TlSrHg2 (Fm-3m), on the lattice of NaSrHg2
functional: PET-OMAD-S (machine-learned potential)
lowest zone-center optical phonon frequency (negative if imaginary): 55.39 1/cm

cubic cadmium sulfide (F-43m, #216), +2% isotropic strain within the (001) plane
functional: DFT (PBE)
lowest zone-center optical phonon frequency (negative if imaginary): 205.9 1/cm

PtCdInZn (P4mm, #99)
functional: MACE-MPA-0 (machine-learned potential)
lowest zone-center optical phonon frequency (negative if imaginary): 55.55 1/cm

ordered CaZr0.5Ti0.5O3 (Fm-3m, #225)
functional: DFT (PBE)
lowest zone-center optical phonon frequency (negative if imaginary): -215.6 1/cm

B2NP (R3m, #160), +2% isotropic strain within the (0001) plane
functional: DFT-LDA
lowest zone-center optical phonon frequency (negative if imaginary): 291.4 1/cm

ordered Sn0.5Ge0.25Si0.25 (P-4m2, #115), (001) biaxial strain, ε_∥ = -1.5%, ε_⊥ = 0
functional: DFT (PBEsol)
lowest zone-center optical phonon frequency (negative if imaginary): 53.98 1/cm

Ti3AlC (Pm-3m)
functional: r2SCAN meta-GGA
lowest zone-center optical phonon frequency (negative if imaginary): 222.0 1/cm

ordered Cd0.125Hg0.125Zn0.75S (P3m1, #156)
functional: Stillinger-Weber (force field)
lowest zone-center optical phonon frequency (negative if imaginary): 27.70 1/cm

Fe2Co3PtNi6 (Pm)
functional: EAM (force field)
lowest zone-center optical phonon frequency (negative if imaginary): 65.28 1/cm

ordered Si0.5Ge0.5 (P3m1, #156), -0.75% isotropic strain within the (0001) plane
functional: PET-OMAD-S (machine-learned potential)
lowest zone-center optical phonon frequency (negative if imaginary): 65.07 1/cm

Ca2Hg3Sn (R-3m)
functional: SevenNet-0 (machine-learned potential)
lowest zone-center optical phonon frequency (negative if imaginary): -27.77 1/cm

AlBN2 (P-6m2, #187), at 1 GPa
functional: MACE-MPA-0+D3(BJ) (machine-learned potential)
lowest zone-center optical phonon frequency (negative if imaginary): -290.2 1/cm

Ba2AgSb (Fm-3m, #225)
functional: r2SCAN meta-GGA
lowest zone-center optical phonon frequency (negative if imaginary): 58.19 1/cm

CaAl2HfO6 (P4/mmm, #123)
functional: r²SCAN+rVV10
lowest zone-center optical phonon frequency (negative if imaginary): -207.3 1/cm

CuH4VO4 (P-1, #2)
functional: rVV10
lowest zone-center optical phonon frequency (negative if imaginary): 94.15 1/cm

MnCdPI (P3m1)
functional: PET-OMat-S (machine-learned potential)
lowest zone-center optical phonon frequency (negative if imaginary): 30.36 1/cm

PdNi3Ge4 (Pm)
functional: PET-OMat-S (machine-learned potential)
lowest zone-center optical phonon frequency (negative if imaginary): 92.91 1/cm

Co2Pd (P-3m1, #164), (0001) biaxial strain, ε_∥ = -3%, ε_⊥ = 0
functional: MACE-MPA-0 (machine-learned potential)
lowest zone-center optical phonon frequency (negative if imaginary): 110.7 1/cm

LiScBi2O7 (C2, #5)
functional: DFT-LDA
lowest zone-center optical phonon frequency (negative if imaginary): 42.76 1/cm

Mn2SeTe (P3m1)
functional: PET-OMat-S (machine-learned potential)
remark: not the ground state
lowest zone-center optical phonon frequency (negative if imaginary): 41.58 1/cm

Hf2ZrSnO8 (Pmm2, #25)
functional: DFT (PBEsol)
lowest zone-center optical phonon frequency (negative if imaginary): -59.02 1/cm

cubic barium zirconate, uniaxial strain ε = +0.8% along [111]
functional: DFT-LDA
lowest zone-center optical phonon frequency (negative if imaginary): 97.65 1/cm
average high-frequency dielectric constant: 4.928
lab value: unstrained BaZrO3 (Pm-3m): electronic permittivity 4

ordered ZrS1.8Se0.2 (P3m1, #156)
functional: MACE-MPA-0+D3(BJ) (machine-learned potential)
lowest zone-center optical phonon frequency (negative if imaginary): 12.99 1/cm

strontium lanthanum aluminate (I4mm, #107)
functional: SevenNet-l3i5 (machine-learned potential)
lowest zone-center optical phonon frequency (negative if imaginary): 107.9 1/cm